[HISS] In2AlN2Sb (P3m1) (remark: doubtful): density of states within about 0.4 eV of the Fermi energy = 0.115 states/eV per atom
[SG4] Ag4InBi3Sb4 (Pm): mean atomic volume = 23.9 Å³ per atom
[r²SCAN] Zr2Hf3Ir (R-3m): calculated energy gap = 0.00 eV
[HSE] CaPtGeSi2 (I4mm), cell parameters taken from CaNiGeSi2: density of states within about 0.2 eV of the Fermi energy = 0.202 states/eV per atom
[GGA-PBEsol] WMo2Pt (P4/mmm): mean atomic volume = 15.2 Å³ per atom
[GGA-PBEsol] Cu3GeN (Pm-3m): density of states within about 0.2 eV of the Fermi energy = 0.443 states/eV per atom, polycrystalline shear modulus in the Voigt-Reuss-Hill approximation = 23.89 GPa, modulus of elasticity (Hill average) = 67.93 GPa, c11 = 191.7 GPa, c12 = 120.6 GPa, c44 = 18.21 GPa
[PET-OMat-S (machine-learned potential)] MgZrRuRh (F-43m): mean atomic volume = 16.3 Å³ per atom
[vdW-DF-cx] ZrAgGa (F-43m): formation energy = -0.13 eV atom⁻¹
[GGA-PBEsol] In2GeTe (I-42d), -0.8% isotropic strain within the (001) plane (remark: without LO-TO splitting): highest phonon wavenumber at q = 0 (without LO–TO splitting) = 241 cm⁻¹
[GGA-PBEsol] MgCdZn2Se4 (P3m1): harmonic average of the effective mass of holes over crystal directions = 0.315 m0, polycrystalline shear modulus in the Voigt-Reuss-Hill approximation = 19.45 GPa, modulus of elasticity (Hill average) = 52.24 GPa, c11 = 81.44 GPa, c12 = 43.51 GPa
[rigid-ion Morse (force field)] ordered Ba0.25Sr0.75ZnO2 (Pm): mean atomic volume = 14.3 Å³ per atom
[r²SCAN] Ni3Si (Pm-3m): mean atomic volume = 10.4 Å³ per atom